{"formula": "MnCrVSi(110) slab", "sg": "F-43m", "case": "8.0 Å slab", "xc": "r2SCAN", "remark": "doubtful", "magnetic moment [μB per atom]": 0.80}
{"formula": "In4Co2Sc3", "sg": "P-6", "case": "substitutional Fe on the Co site (6-fold site), substitution level 1/6", "xc": "MACE-MPA-0 (machine-learned potential)", "energy of substitution [eV]": 0.56}
{"formula": "ZnSrC2N4", "sg": "P21/m", "case": "substitutional Ge on the C site (site 1 of 2), substitution level 1/8", "xc": "HSE06", "energy of substitution [eV]": 3.40}
{"formula": "InAu4Sb3", "sg": "Cmmm", "xc": "r2SCAN", "density [g/cc]": 11.43, "average nearest-neighbor distance ⟨dNN⟩ [Å]": 2.841, "average distance between In and its 6 nearest neighbours [Å]": 2.850}
{"formula": "Ni2PtFe9", "sg": "P4/mmm", "case": "substitutional Ag on the Fe site (next to 8 Fe), substitution level 1/18", "xc": "optB88-vdW", "density of states N(E) averaged over approximately EF ± 0.4 eV [states/eV per atom]": 1.358, "degree of spin polarisation around EF [%]": -14.18, "max. atomic spin moment ms [μB]": 2.531}
{"formula": "GaCsSe2", "sg": "C2/c", "xc": "r2SCAN+rVV10", "calculated largest spacing between adjacent energy levels near the Fermi level [eV]": 2.935, "calculated electronic gap between occupied and empty levels [eV]": 2.935}
{"formula": "VAgF6(100) slab", "sg": "C2/m", "case": "11.8 Å slab", "xc": "HSEsol+SOC", "remark": "doubtful: it includes the strain energy of another functional's geometry", "surface energy [J/m^2]": 0.07}
{"formula": "chalcopyrite ZnGeN2(110) slab", "case": "8.0 Å slab", "xc": "PBEsol", "EA [eV]": 4.54}
{"formula": "AgLaGeTe3", "sg": "P21/m", "case": "substitutional Br on the Te site (next to 3 Ge and 2 La), substitution level 1/12", "xc": "r2SCAN", "unit-cell edge length a [Å]": 8.786, "b-axis length [Å]": 4.304, "unit cell dimension c [Å]": 9.728, "mean distance between the dopant and its 5 nearest neighbours [Å]": 3.222, "volume change per atom [%]": -1.114}
{"formula": "Ta2PtS6", "sg": "C2/m", "case": "substitutional As on the S site (site 1 of 3), substitution level 1/18", "xc": "r2SCAN", "remark": "doubtful: it includes the strain energy of another functional's geometry", "energy of substitution [eV]": 1.66}
{"formula": "Ni5Ge3", "sg": "P63/mcm", "case": "neutral Ni interstitial, in the nickel-rich limit, using a cell of 32 atoms", "xc": "PET-OMat-S (machine-learned potential)", "energy of formation [eV]": -0.09}
{"formula": "Mg3YZn3", "sg": "P63/m", "case": "(0001) surface, 9.1 Å film", "xc": "r2SCAN", "remark": "doubtful", "density of states N(E) averaged over approximately EF ± 0.2 eV [states/eV per atom]": 0.641}
{"formula": "Ni3Pt2Fe2(101) slab", "sg": "I4/mmm", "case": "7.8 Å slab", "xc": "BEEF-vdW", "magnetic moment [μB per atom]": 1.18}
{"formula": "PdLaGe2Si", "sg": "I4mm", "xc": "PBEsol", "B0 [GPa]": 106}
{"formula": "Al2RhTa(110) slab", "sg": "P4/mmm", "case": "12.4 Å slab", "xc": "HSE06", "remark": "doubtful: it includes the strain energy of another functional's geometry", "surface energy [J/m^2]": 2.20}
{"formula": "AlSc2Y", "sg": "P4/mmm", "case": "neutral antisite Sc on the Al sublattice, calculated in a cell of 32 atoms", "xc": "PBEsol", "density of states N(E) averaged over approximately EF ± 0.4 eV [states/eV per atom]": 1.250}
{"formula": "W3Ta2C5", "sg": "P-6m2", "case": "neutral C interstitial, 40-atom cell, chemical potentials of the pure elements", "xc": "PBEsol", "energy of formation [eV]": -0.09}
{"formula": "SrCO3", "sg": "Imm2", "case": "substitutional B on the C site, substitution level 1/8", "xc": "LDA", "remark": "doubtful: it includes the strain energy of another functional's geometry", "energy of substitution [eV]": -0.56}
{"formula": "CaCO3-IIIb", "xc": "LDA", "calculated largest spacing between adjacent energy levels near the Fermi level [eV]": 4.926, "calculated electronic gap between occupied and empty levels [eV]": 4.926}
{"formula": "orthorhombic SiS2", "sg": "Ibam", "case": "I substituting for S, 1 in 24", "xc": "rVV10", "net spin magnetic moment per cell [μB]": 1, "max. atomic spin moment ms [μB]": 0.129}
{"formula": "IrRhCoAl3", "sg": "P4mm", "case": "(110) surface, 8.3 Å film", "xc": "PBEsol", "density of states N(E) averaged over approximately EF ± 0.2 eV [states/eV per atom]": 0.532, "degree of spin polarisation around EF [%]": -17.92, "max. atomic spin moment ms [μB]": 0.364}
{"formula": "BiSeBr", "sg": "P3m1", "case": "freestanding sheet, layer count 4", "xc": "TPSS", "effective mass of electrons [mₑ]": 0.26}
{"formula": "Cr4MoNb", "sg": "F-43m", "xc": "r2SCAN", "unit-cell edge length a [Å]": 6.828, "density [g/cc]": 8.280, "average nearest-neighbor distance ⟨dNN⟩ [Å]": 2.551, "average distance between Mo and its 16 nearest neighbours [Å]": 2.862}
{"formula": "Mn2Ge", "sg": "Fmmm", "xc": "PBEsol+DMFT", "largest long-lived d-shell local moment in the paramagnetic state [μB]": 3.394, "max. instantaneous d moment [μB]": 3.579}